* LiBa2AlSi2 (lithium barium aluminum silicide) in Ibam: r2SCAN+rVV10 magnetic moment 0.00 μB/atom
* Sc3AgS in Cmcm: DFT (r2SCAN) magnetic moment 0.00 μB/atom
* stannite Cu2CdGeTe4: hybrid DFT (HSE06) magnetic moment 0.00 μB/atom
* YMoN3 (yttrium molybdenum nitride) in C2/c: r2SCAN+rVV10 magnetic moment 0.00 μB/atom
* V-Ir-Be compound VIrBe4 in P63mc: DFT (r2SCAN) magnetic moment 0.29 μB/atom
* Li4PbMnO6 (lithium lead manganese oxide) in C2/c: r2SCAN+U magnetic moment 0.00 μB/atom
* AgCuCdSiSe4 in I-4: DFT (r2SCAN) magnetic moment 0.00 μB/atom
* Bi6TaO12 in R-3: r2SCAN+rVV10 magnetic moment 0.00 μB/atom
* CaCu2Si (calcium copper silicide) in Pnma: DFT (r2SCAN) magnetic moment 0.00 μB/atom
* Ba-Zn compound Ba3Zn4 in Immm: DFT (r2SCAN) magnetic moment 0.00 μB/atom
* potassium hexachlororuthenate(IV) in C2/m: DFT (r2SCAN) magnetic moment 0.00 μB/atom
* Al2GeSe in Pna21: DFT (r2SCAN) magnetic moment 0.00 μB/atom
* LiSr2Ge in R3m: rev-vdW-DF2 (remark: the magnetic order is undecided) magnetic moment 0.13 μB/atom
* cadmium metagermanate in C2/c: DFT (r2SCAN) magnetic moment 0.00 μB/atom
* Li2SnSiS4 in I-42m: r2SCAN+rVV10 magnetic moment 0.00 μB/atom
* Zr-Ru-Ga compound Zr2RuGa3 in Pm: DFT (r2SCAN) magnetic moment 0.00 μB/atom